DFT results

Within PBEsol, ordered PbS0.4Se0.6 (I4/mmm) (+1.5% biaxial strain in the (001) plane) is found to have a cell volume per atom of 28.1 Å³/atom.

InAl5P3Sb3 (P3m1) was studied in PET-MAD-S 1.6 (machine-learned potential), where its cell volume per atom equals 25.6 Å³/atom.

Within HSE06, Ir2AuZn3 (P4/mmm) is found to have a cell volume per atom of 14.3 Å³/atom.

Hf3CB2 (I4/mmm) was studied in rSCAN, where its cell volume per atom equals 13.4 Å³/atom.

Within vdW-DF, SrGeSSe (P4/mmm) is found to have a cell volume per atom of 27.9 Å³/atom.

Ca4TeO3 (Pm-3m) was studied in LDA, where its cell volume per atom equals 18.5 Å³/atom.

Within r2SCAN, ScZnRhO4 (Imma) is found to have a cell volume per atom of 11.3 Å³/atom.

ordered W0.75Mo0.25Te2 (P-6m2) was studied in rVV10, where its cell volume per atom equals 26.6 Å³/atom.